DFT (r2SCAN) predicts that Cu5Co3 (P-6m2, hexagonal) has an electronic DOS in a window of about ±0.2 eV centered on the Fermi energy of 0.715 states/eV per atom, a spin polarization around the Fermi energy of -59.81 % and a maximum site-projected spin moment of 1.888 μB.
DFT (LDA) predicts that Ba2BiNbO6 (P4/mmm, tetragonal) has an electronic DOS in a window of about ±0.2 eV centered on the Fermi energy of 0.121 states/eV per atom.
DFT (LDA) gives MoReTe4 (P-6m2, hexagonal) an electronic DOS in a window of about ±0.2 eV centered on the Fermi energy of 0.649 states/eV per atom and a maximum site-projected spin moment of 0.000 μB.
DFT-PBEsol predicts that MgCuAl2 (Cmcm) (+0.75% shear strain between [100] and [010]) has an electronic DOS in a window of about ±0.2 eV centered on the Fermi energy of 0.275 states/eV per atom.